First-principles data

With r2SCAN, we obtain for Zn on Ga's site at the perfect screw dislocation in GaAs (F-43m) (Burgers vector 1/2⟨110⟩, line along ⟨110⟩, core structure: glide set, reconstructed with a double period, one defect per 16.0 Å of line) (remark: this method missed its lab check in Si) a binding energy to the dislocation (positive = attractive) at a Fermi level 0.14 eV above the VBM of 0.48 eV and a binding energy to the dislocation (positive = attractive) at a Fermi level 0.79 eV above the VBM of 0.22 eV.

With HSE06 on r²SCAN geometries, we obtain for chlorine on the carbon sublattice at the C core of a basal 90° Shockley partial in silicon carbide (P6$_3$mc, No. 186) (4H polytype, Burgers vector 1/3⟨1-100⟩, line along ⟨11-20⟩, glide plane (0001), core structure: glide set, with the double-period reconstruction, one defect per 12.3 Å of line) (remark: the same calculation in r2SCAN missed its lab check in Si) a segregation energy from the bulk (charge state +3) to the dislocation core (charge state +1), Fermi level at mid-gap, sign chosen so that positive means attraction of 2.64 eV, a defect–dislocation interaction energy at defect charge q = +2, with attraction counted as positive of 2.73 eV, a defect–dislocation interaction energy at defect charge q = +1, with attraction counted as positive of 3.57 eV, a defect–dislocation interaction energy at defect charge q = 0, with attraction counted as positive of 3.73 eV and a defect–dislocation interaction energy at defect charge q = -1, with attraction counted as positive of 4.12 eV.

With HSE06 on r²SCAN geometries, we obtain for Pd on an interstitial site at the Shockley partial with a 90° angle between Burgers vector and dislocation line in silicon (Fd$\bar{3}$m, No. 227) (Burgers vector 1/6⟨112⟩, line along ⟨110⟩, glide plane (111), core structure: glide set, with the single-period reconstruction, one defect per 15.4 Å of line) (remark: the same calculation in r2SCAN missed its lab check; the clean core has a lower form, which was corrected for) a binding energy to the dislocation (positive = attractive) at a Fermi level 0.1 eV above the VBM of 0.85 eV and a binding energy to the dislocation (positive = attractive) at a Fermi level 0.98 eV above the VBM of 0.85 eV.

Calculations on carbon on the phosphorus sublattice at the In-core 90° Shockley partial dislocation in indium phosphide (F$\bar{4}$3m, No. 216) (Burgers vector 1/6⟨112⟩, line along ⟨110⟩, glide plane (111), core structure: glide set, with the double-period reconstruction, one defect per 16.7 Å of line) with dielectric-dependent r²SCAN hybrid on r²SCAN geometries (remark: the same calculation in r2SCAN missed its lab check in Si; includes the potential of a charged line, which depends on the cell) yield a binding energy to the dislocation, positive if they attract, Fermi level 64% of the way up the gap, charge +1 at the core and -1 in the bulk of 0.35 eV.

Calculations on Ti_Ga at an (a+c)-type threading mixed dislocation in gallium nitride (P6$_3$mc, No. 186) (b = 1/3⟨11-23⟩, line direction [0001], slip plane (1$\bar{1}$00), lowest-energy core found, one defect every 10.4 Å along the line) with HSE06 on r²SCAN geometries (remark: the same calculation in r2SCAN missed its lab check in Si; may not be converged with the cell's size) yield a defect–dislocation interaction energy at defect charge q = +1, with attraction counted as positive of 1.00 eV.